First-principles data

According to HISS, a neutral N-site vacancy (V_N) (next to 1 Ta and 5 Zr) in Zr₃TaN₂ (Cmcm) (24-atom cell) has a density of states within about 0.4 eV of the Fermi level of 0.368 states/eV per atom.
At the mTASK level, Ti₈C₅ (R3̄m) shows a density of states within about 0.4 eV of the Fermi level of 0.422 states/eV per atom.
According to DFT (PBEsol), V substituting for W in W3Ru (Pm-3n) (1 in 24) has a density of states within about 0.4 eV of the Fermi level of 0.940 states/eV per atom.
According to MACE-MPA-0 (machine-learned potential), Ti substituting for Nb in Nb3Mo5 (Im-3m) (1 in 12) has a substitution energy of -0.06 eV.
At the BEEF-vdW level, SrRu₂GeP (I4mm) shows a density of states within about 0.4 eV of the Fermi level of 0.481 states/eV per atom, a shear modulus (Hill average) of 56.75 GPa, a Young's modulus (Hill average) of 136.4 GPa, an elastic constant C11 of 190.2 GPa, an elastic constant C12 of 73.44 GPa and an elastic constant C13 of 42.46 GPa.
According to r2SCAN meta-GGA, a neutral Mo-on-Al antisite defect (Mo_Al) (14-fold site) in V₂Mo₂Al₃ (R3̄m) (28-atom cell, from the pure elements) has a formation energy of 0.59 eV.
At the PET-OMat-S (machine-learned potential) level, CdSn₃Se₄ (R3̄m) shows a shear modulus (Hill average) of 16.95 GPa, a Young's modulus (Hill average) of 45.67 GPa, an elastic constant C11 of 70.18 GPa, an elastic constant C12 of 38.94 GPa, an elastic constant C13 of 40.22 GPa and an elastic constant C33 of 68.16 GPa.
According to HISS, a Zr atom occupying a La lattice site (Zr_La) in La₃HfSb₅ (P6₃/mcm) (1 in 12) (remark: doubtful: the average over energy may be far from the value at the Fermi level itself, and can even change the other way) has a density of states within about 0.4 eV of the Fermi level of 0.235 states/eV per atom.